Simulation summary

1. Si, complex formed by a substitutional Al dopant and the Cr interstitial, charge 0, spin 5/2, about C3v symmetry, nucleus: Si with 4 Si at 2.35 to 2.36 Å, 4.56 Å from the atom with the most spin, mean of 3 alike: PBEsol on HSE06 geometries spin density integrated over the atom's Voronoi cell 0.012 electrons